Computed values

OH/NH-terminated β-Si3N4(0001) (6.0 OH/nm², 6.0 NH/nm²), etch step (*N)2(*NH)Si(OH) + H2O(g) + H2O(g) → (*N)(*NH)Si(OH)2 + *NH + H2O(g) (H2O breaking the Si-N back bond (to *N), with a second H2O as the proton's relay), 1.50 nm² cell
functional: RPBE//r2SCAN+rVV10
remark: not checked against measurements; the surface is metastable, as it has a lower form
E_coads (both molecules before reaction, negative when bound): -0.48 eV
ΔE_rxn with reactants and products at infinite separation: 1.38 eV
ΔEr for the most favorable site identified (isolated reactants → isolated products): 0.43 eV
E(adsorbed products) − E(separated reactants): 1.24 eV

bare Al(111) surface, C atom (in C5H7O2; bonded to O and 2 C; one of 2 alike) of the adsorbed product of the step Cu(acac)2 → Cu(acac)* + acac*, coverage 0.91 per nm²
functional: r2SCAN on r2SCAN+rVV10 geometries
remark: the product may have lower forms
Bader charge on C in the ground state: 0.72 e
net Bader charge of the core-ionized carbon atom, core-hole charge included: -0.46 e
adsorbate's uptake of Bader electrons in response to core ionisation (overstates the charge transfer): 1.16

bare hexagonal La2O3(0001), C atom (bonded to 3 H and C) of intact adsorbed EtSH, coverage 0.83 per nm²
functional: PBEsol ΔSCF on r2SCAN+rVV10 geometries
remark: its lab check passed, but had no case like this; at best metastable, as a reacted form is lower; a little less sure, as it converged slowly
BE(C 1s) relative to E_vac of the surface prior to adsorption (single-line experimental calibration): 290.00 eV

free-standing (100) slab of polar orthorhombic (Pca21) HfO2 with 6 cation layers, polar axis c, 1×2 cell, bare, doped with 2 N for O and 1 O vacancy per 51 Å² cell, dopants in the middle layers
functional: r2SCAN+rVV10
remark: not checked against measurements; the doped film is only metastable
mean doping-induced bond-vector change in cation layer 1 from the surface, averaged over both faces: 0.17 Å
mean doping-induced bond-vector change in cation layer 2 from the surface, averaged over both faces: 0.22 Å
mean doping-induced bond-vector change in cation layer 3 from the surface, averaged over both faces: 0.25 Å